Calculated properties

ScAg4 (space group I4/m), (110) surface by r2SCAN+rVV10 → work function Φ 4.29 eV
SnSe, doped with 10^16 cm⁻³ Na, grown at 300 °C with anion share 1 by our DFT code (r2SCAN) (remark: an upper limit) → log₁₀ of the concentration of compensating charges in cm⁻³ 12
Ga2Zr (space group #139) by DFT (r2SCAN) → calculated band gap 0.00 eV
platinum, spin polarization neglected by r2SCAN+rVV10 → formation energy per atom 0.00 eV per atom
HfO2: polar orthorhombic HfO2 with 1 N, 1 Zr and 3 H added, and 1 Hf and 1 O removed, in charge state +2, structure d41cff by DFT (r2SCAN) → E_rel (start = 0) -0.24 eV
AuPdRa2 (space group #11) by DFT (r2SCAN) → V/N 34.7 Å3/atom
CsHf3Te2 (space group P4/mmm), (001) surface, another cut by r2SCAN+rVV10 → surface energy per unit area 0.65 J/m^2
Os2LaSi2 (space group #139) by DFT (r2SCAN) → formation energy per atom -0.76 eV per atom
arsenic(III) oxychloride (space group #14) by DFT (r2SCAN) → magnetic moment per atom 0.00 μ_B/atom
Rh3ErB2 (space group #191) by DFT (r2SCAN) → formation energy per atom -0.79 eV per atom
mixed F/Cl-terminated 3C-SiC(111) (Si face, F:Cl = 2:1, ε = +1.7%) by DFT (PBEsol) (remark: counted from the hydrogen-terminated face) → surface stress change -0.385 N/m
(10-11) SnAuTh surface (space group #186) by r2SCAN+rVV10 → surface energy per unit area 1.26 J/m^2
Hf2N2Po (space group P63/mmc), compare: mixture by BEEF-vdW against the same mixture → E(compound) − E(competing-phase mixture) in BEEF-vdW 112 meV/atom
Ir/Rh(111) by VASP (RPBE) → d-band centre (εd) -2.04 eV, energy change of the most favourable swap with the second atomic layer -0.01 eV, energy of adsorbed OH above the scaling-relation value 0.10 eV, η_ORR 0.915 V, overpotential for the hydrogen evolution reaction 0.17 V
Sn dopant in Al38Ga10N48 by HSE (32% exact exchange) → mixing energy with respect to the strain-free binaries 7 meV per cation
BeMgNa2H6 (space group #225) by DFT (r2SCAN) → ρ_calc 1.55 g/cm^3, E_compound − E_competing phases 115 meV/atom, cohesive energy per atom 2.35 eV per atom